Simulation summary

Formula; Symmetry; Case; Theory; Wavenumber below which modes carry 50% of the heat in a polycrystal with 100 nm grains [1/cm]; Wavenumber below which modes carry 90% of the heat in a polycrystal with 100 nm grains [1/cm]
delafossite silver iron oxide; R-3m, No. 166; at 300 K; r²SCAN+U; 120; 270